Computed values

According to rev-vdW-DF2, B diffusion along the coincidence interface of Rh(111) with two sheets of graphene (13:16 coincidence cell, 13.9° rotation, graphene strained -1.6% and -1.6%) (remark: the same calculation in r2SCAN missed its lab check; an idealized interface) has an energy of substitutional B above the most favourable B configuration there of 0.94 eV and an energy of B in the interstitial position above its ground-state configuration there of 0.00 eV.